When monoclinic HfVSe2Te2 in P2/m (at the lattice parameters of HfZrSe2Te2) is calculated with LDA, the density of states within about 0.2 eV of the Fermi level is 0.574 states/eV per atom, the spin polarisation near the Fermi level is 60.94 % and the largest spin moment on one atom is 1.151 μB.
When trigonal tantalum chromium carbide TaCrC in P3m1 (-0.75% biaxial strain parallel to (11-20)) is calculated with optB88-vdW, the density of states within about 0.2 eV of the Fermi level is 0.441 states/eV per atom and the mean Fermi velocity is 3.878 10⁵ m/s.
When hexagonal Zr3NiPdCuAl3 in P-6 is calculated with AM05, the density of states within about 0.2 eV of the Fermi level is 0.628 states/eV per atom.
We ran r²SCAN on hexagonal Sr-Pd-Cu compound SrPdCu4 in P-6m2 and found that its density of states within about 0.2 eV of the Fermi level is 0.281 states/eV per atom, its Drude plasma energy (mean over directions) is 4.853 eV, its Drude plasma energy (in the basal plane) is 4.789 eV, its Drude plasma energy (along c) is 4.977 eV, its resistivity times mean free path, ρλ (mean over directions) is 15.80 10⁻¹⁶ Ω m² and its resistivity times mean free path, ρλ (in the basal plane) is 16.45 10⁻¹⁶ Ω m².
When trigonal Pd-Ni-Ag-In compound PdNiAgIn2 in P3m1 (P = 8 GPa) is calculated with r²SCAN, the density of states within about 0.2 eV of the Fermi level is 0.495 states/eV per atom, the Drude plasma energy (mean over directions) is 6.647 eV, the Drude plasma energy (in the basal plane) is 6.939 eV, the Drude plasma energy (along c) is 6.021 eV, the resistivity times mean free path, ρλ (mean over directions) is 8.924 10⁻¹⁶ Ω m² and the resistivity times mean free path, ρλ (in the basal plane) is 8.619 10⁻¹⁶ Ω m².
When hexagonal Zr-Pt-Ga compound ZrPtGa in P63/mmc is calculated with r²SCAN, the density of states within about 0.2 eV of the Fermi level is 0.568 states/eV per atom.
We ran r²SCAN on orthorhombic In2Al2N3P in Pmm2 and found that its density of states within about 0.2 eV of the Fermi level is 0.062 states/eV per atom.
When tetragonal Ti-Mo-Pt compound TiMo2Pt in P42/mmc is calculated with LDA (VWN), the density of states within about 0.2 eV of the Fermi level is 1.266 states/eV per atom.
When hexagonal Ti-In-Sn compound Ti6InSn2 in P-62m is calculated with OFR2, the density of states within about 0.2 eV of the Fermi level is 0.785 states/eV per atom.
When tetragonal Y-V-Ga compound YV2Ga2 in I4/mmm is calculated with LDA, the density of states within about 0.2 eV of the Fermi level is 0.982 states/eV per atom.
We ran PBEsol on orthorhombic Nb-Cu-Ni compound NbCuNi6 in Cmmm (-2% biaxial strain parallel to (001)) and found that its density of states within about 0.2 eV of the Fermi level is 0.999 states/eV per atom, its energy relative to the unstrained cell is 10.41 meV/atom and its mean in-plane stress, positive in tension is -7.599 GPa.
We ran PBEsol on cubic Pt-Cu compound PtCu3 in Pm-3m and found that its density of states within about 0.2 eV of the Fermi level is 0.497 states/eV per atom and its mean Fermi velocity is 5.492 10⁵ m/s.